copper (#225), freestanding 3.1 nm thick membrane with (111) surface orientation, made, 15 atomic planes, ordered array of 9 N adatoms per nm² on the upper surface; PBEsol on rescaled r²SCAN geometries; Fermi-level DOS normalized per conductor atom: 0.320 states/(eV atom)
rhodium aluminide (#221), freestanding 0.63 nm thick membrane with (110) surface orientation, made, 3 atomic planes, ordered array of 8 N adatoms per nm² on the upper surface; PBEsol on rescaled r²SCAN geometries (remark: functionals differ widely on its moments); Fermi-level DOS normalized per conductor atom: 0.661 states/(eV atom)
tantalum mononitride (#187), random substitution of tantalum by aluminum, 5.9 defects per 100 lattice sites, i.e. 12% of the Ta sublattice; DFT-PBEsol; g(E_F), electronic density of states per atom at the Fermi level: 0.27 states/(eV atom)
MoP (P-6m2), free-standing 3.02 nm thick (0001) film, 19 atomic layers, both faces Mo-terminated; PBEsol on rescaled r²SCAN geometries; g(E_F), electronic density of states per atom at the Fermi level: 0.546 states/(eV atom)
Al (Fm-3m), randomly placed Si atoms on Al sites, 2.9 per 100 lattice sites; r²SCAN on PBEsol geometries; g(E_F), electronic density of states per atom at the Fermi level: 0.36 states/(eV atom)
Ru (P63/mmc), randomly placed P atoms on Ru sites, 12.0 per 100 lattice sites; DFT-PBEsol; g(E_F), electronic density of states per atom at the Fermi level: 0.82 states/(eV atom)
W2N (I41/amd), randomly placed H atoms on N sites, 12.0 per 100 lattice sites, or 36% of the N sites; DFT-PBEsol; g(E_F), electronic density of states per atom at the Fermi level: 0.43 states/(eV atom)
cobalt disilicide (#225), C atoms randomly occupying interstitial sites, concentration of 2.9 per 100 lattice sites, initially placed at the site identified by a DFT search; LDA on PBEsol geometries (remark: the interstitials may not be on their most stable site); g(E_F), electronic density of states per atom at the Fermi level: 0.30 states/(eV atom)